We ran GGA-PBEsol on a neutral Al vacancy in Rh3CuAl2 in P4/mmm (24-atom cell, from the pure elements) and found that its E_form is 4.27 eV. We ran GGA-PBEsol on a (10-10)-oriented surface of AgCu2GaSc4 in #166 (film thickness 4.0 Å) and found that its γ_surf is 1.52 J/m^2. When a (100)-oriented surface of CaGa3Zn in #119 (film thickness 6.2 Å) is calculated with r²SCAN (remark: doubtful), the DOS near E_F (about ±0.2 eV) is 0.511 states/eV per atom. We ran HSE on a neutral Ti interstitial in MgHfTi2O7 in C2 (33-atom cell) and found that its computed HOMO-LUMO gap is 1.715 eV and its maximum local spin moment is 1.019 μB.